Calculated properties

a MgAuIn(110) slab in F-43m, #216 (6.8 Å thin film) was studied in DFT (r2SCAN), where its electron work function equals 4.10 eV. Within DFT (r2SCAN), Ge6SiC in R3m, #160 is found to have a lattice constant a of 3.821 Å and a lattice parameter c of 37.41 Å. Within DFT (r2SCAN), a Fe4Pt4Ni(110) slab in I4/mmm, #139 (11.4 Å thin film) is found to have a density of states within about 0.2 eV of the Fermi energy of 0.742 states/eV per atom, a spin polarisation in the vicinity of the Fermi level of -53.06 % and a maximum site-projected spin moment of 3.301 μ_B. a PdNi4(101) slab in I4/mmm, #139 (10.1 Å thin film) was studied in HISS (remark: doubtful: the cells may be in different spin or electronic states, so their differences needn't come from the stated change), where its density of states within about 0.2 eV of the Fermi energy equals 0.228 states/eV per atom, its spin polarisation in the vicinity of the Fermi level equals -8.47 % and its maximum site-projected spin moment equals 0.998 μ_B.